Computed values

Formula & Space group & Case & Method & Result \\
\hline
Ni$_{5}$Co$_{2}$Fe$_{3}$ & P3m1, No. 156 & Cu$_\text{Ni}$ (site 5 of 5), 20% Cu doping & optB88-vdW & average DOS within approximately ±0.4 eV of the Fermi level 1.244 states/eV per atom; spin polarisation near the Fermi level -32.51 %; net spin magnetic moment per cell 12.31 Bohr magnetons; maximum site-projected spin moment 2.294 Bohr magnetons \\
Co$_{4}$P$_{4}$TeSe$_{3}$ & Pc, No. 7 & - & DFT (PBEsol) & m$_{e}$* 1.61 mₑ \\